{"formula": "amorphous Ga2O3", "case": "Ga atom (with a share of the trapped electrons; neighbours O at 1.88, 1.92 and 1.93 Å; nearest metal Ga at 2.78 Å; 1.42 Å from the defect) at an O vacancy (charge 0; the missing O was bonded to 3 Ga; nearest metals Ga at 1.4 Å, Ga at 1.7 Å, Ga at 2.5 Å, Ga at 3.3 Å and Ga at 3.4 Å)", "xc": "r2SCAN ΔSCF", "remark": "not checked against measurements; a learned potential made the glass", "Ga 2p core-level binding energy shift relative to the Ga average in the defect-free film [eV]": -0.35}